{"compound": "rhombohedral ZrNb₃C₃", "space_group": "R3m", "system": "hafnium dopant on a zirconium site, site fraction 1/4", "method": "vdW-DF-C09", "remark": "doubtful: it includes the strain energy of another functional's geometry", "substitution energy [eV]": -0.05}
{"compound": "y-Y₂Si₂O₇", "system": "hydrogen dopant on an oxygen site (site 5 of 5), site fraction 1/28", "method": "r2SCAN meta-GGA", "substitution energy [eV]": 6.90}
{"compound": "cubic YRhZn₄", "space_group": "F-43m", "system": "hafnium dopant on an yttrium site, site fraction 1/4", "method": "r2SCAN+D3(BJ)-ATM", "substitution energy [eV]": 1.06}
{"compound": "YVO4", "space_group": "I41/amd", "system": "Al substituting for V, 1 in 6", "method": "BEEF-vdW", "remark": "doubtful: it includes the strain energy of another functional's geometry", "substitution energy [eV]": 4.10}